{"formula": "TiSiO4", "sg": "F-43m", "xc": "GGA-PBE", "a-axis length [angstrom]": 7.951}
{"formula": "Al₄CuRu", "sg": "#166", "xc": "PET-OMat-S (machine-learned potential)", "incompressibility [GPa]": 105}
{"formula": "Nb₅P₆Ta(0 1 0) surface", "sg": "#44", "case": "film 15.1 angstroms in thickness", "xc": "PET-MAD-S 1.6 (machine-learned potential)", "γ_surf [J/m²]": 2.70}
{"formula": "MoSe₄Ta", "sg": "#187", "case": "P_Se center (next to 3 Mo), site fraction 1/16", "xc": "PET-OMat-S (machine-learned potential)", "remark": "doubtful: it includes the strain energy of another functional's geometry", "energy of substitution [eV]": 1.08}
{"formula": "GeSi₄Sn", "sg": "#8", "xc": "GGA-PBEsol", "heat of formation [eV/atom]": 0.16}
{"formula": "V2Cl", "sg": "C222", "case": "(001) surface, 23.0 Å film", "xc": "GGA-PBE", "WF [eV]": 4.52}
{"formula": "Pb3SSe2", "sg": "Immm", "case": "(010) surface, 6.0 Å film", "xc": "SevenNet-0 (machine-learned potential)", "γ_surf [J/m²]": 0.10}
{"formula": "CoFeNi(0 1 0) surface", "sg": "#44", "case": "film 8.7 angstroms in thickness", "xc": "LDA", "computed VBM–CBM gap [eV]": 0.00}
{"formula": "CdCl₄Na₂(0 1 0) surface", "sg": "#55", "case": "film 17.7 angstroms in thickness", "xc": "GGA-PBE", "electron affinity (EA) [eV]": 3.26}
{"formula": "As₄Mg₃Ni₃", "sg": "#160", "case": "Li_Mg center, site fraction 1/9", "xc": "r²SCAN", "remark": "doubtful: it includes the strain energy of another functional's geometry", "energy of substitution [eV]": -0.19}
{"formula": "Lu₂N₄O₃Si₃(1 0 0) surface", "sg": "#113", "case": "film 3.8 angstroms in thickness", "xc": "GGA-PBEsol", "valence band maximum below the vacuum level [eV]": 5.31}
{"formula": "Cd₂O₄Sn", "case": "(010)-oriented film, approx. thickness 10 Å, Mg instead of the outermost Cd", "xc": "GGA-PBEsol", "⟨dNN⟩ [angstrom]": 2.050, "z_max − z_min of the atomic positions [angstrom]": 8.165, "substituent–host NN distance in the slab [angstrom]": 1.920}
{"formula": "AlN₄Sc₃", "sg": "#215", "xc": "HSE", "computed widest band gap in the vicinity of the Fermi level [eV]": 3.686, "computed energy of the lowest unoccupied state relative to the highest occupied state [eV]": 3.686}
{"formula": "GeO2", "sg": "P43212", "case": "(001) surface, 7.3 Å film", "xc": "GGA-PBE", "valence band maximum below the vacuum level [eV]": 8.07}
{"formula": "2H-GaP(11-20) surface", "case": "film 7.7 angstroms in thickness", "xc": "MS2", "remark": "doubtful: it includes the strain energy of another functional's geometry", "γ_surf [J/m²]": 0.77, "measured": "GaP (F-43m): surface energy = 2.6 J/m² (single crystal, (100) face, indentation bend fracture)"}
{"formula": "BiSbSeTe₂", "case": "neutral Sb_Bi center in a sheet, 35-atom cell, chemical potentials of the pure elements", "xc": "GGA-PBEsol", "remark": "doubtful: it includes the strain energy of another functional's geometry", "energy of formation [eV]": 0.31}
{"formula": "CGeSi₂(11-20) surface", "sg": "#156", "case": "film 7.0 angstroms in thickness", "xc": "GGA-PBE", "valence band maximum below the vacuum level [eV]": 4.49}
{"formula": "NiP₂", "case": "(001)-oriented film, approx. thickness 14 Å, Se instead of the outermost P", "xc": "GGA-PBEsol", "computed VBM–CBM gap [eV]": 0.00}
{"formula": "Ba2AlAs", "case": "(010) film, about 8 Å thick (on the ordered crystal's own axes), with Ga for the outermost Al", "xc": "LDA", "WF [eV]": 2.02}
{"formula": "As₂Ga₃P", "sg": "#156", "xc": "GGA-PBE", "atomic volume [Å³ per atom]": 23.0}
{"formula": "AsBrCuZn", "sg": "#160", "case": "2D sheet, layer number N = 1", "xc": "r²SCAN", "electronic DOS in a window of about ±0.2 eV centered on the Fermi energy [states/eV per atom]": 0.236}
{"formula": "Mo₂Ta(1 0 0) surface", "sg": "#69", "case": "film 7.9 angstroms in thickness", "xc": "r²SCAN", "γ_surf [J/m²]": 3.52}
{"formula": "AlGa₂In₃Se₃Te₃", "case": "2D sheet", "xc": "HSE", "computed VBM–CBM gap [eV]": 1.27}
{"formula": "CdPbSSe(11-20) surface", "sg": "#160", "case": "film 8.3 angstroms in thickness", "xc": "GGA-PBEsol", "valence band maximum below the vacuum level [eV]": 5.31}
{"formula": "WZ AsGa(10-10) surface", "case": "film 17.5 angstroms in thickness", "xc": "r²SCAN", "valence band maximum below the vacuum level [eV]": 5.08, "measured": "AsGa (phase not stated): ionisation energy = 5.47 eV (photothreshold)"}
{"formula": "Ge₃O₈Si", "sg": "#156", "xc": "rigid-ion Morse (force field)", "atomic volume [Å³ per atom]": 19.8}
{"formula": "HfNTi", "sg": "#65", "xc": "GGA-PBE", "electronic DOS in a window of about ±0.4 eV centered on the Fermi energy [states/eV per atom]": 0.466}
{"formula": "Heusler GeLiPd₂", "sg": "#225", "case": "neutral V_Ge center, calculated in a cell of 32 atoms", "xc": "r2SCAN+D3(BJ)", "remark": "doubtful: the average over energy may be far from the value at the Fermi level itself, and can even change the other way", "electronic DOS in a window of about ±0.4 eV centered on the Fermi energy [states/eV per atom]": 0.434}
{"formula": "Ba₂O₆SnTi", "sg": "#225", "xc": "GGA-PBEsol", "mass per unit volume [g/cm³]": 6.728, "⟨dNN⟩ [angstrom]": 2.160, "a-axis length [angstrom]": 8.095, "average distance from Ba to its 12 nearest neighbors [angstrom]": 2.862}
{"formula": "hcp Al", "sg": "P63/mmc", "case": "neutral N interstitial, 36-atom cell", "xc": "GGA-PBE", "electronic DOS in a window of about ±0.4 eV centered on the Fermi energy [states/eV per atom]": 0.401}
{"formula": "Pb2TeS", "sg": "R-3m", "case": "(11-20) surface, 4.4 Å film", "xc": "GGA-PBEsol", "computed direct gap Eg,dir [eV]": 1.550}
{"formula": "C54 Si₂Ti", "sg": "#70", "case": "Nb_Ti center, site fraction 1/12", "xc": "GGA-PBEsol", "energy of substitution [eV]": -0.02}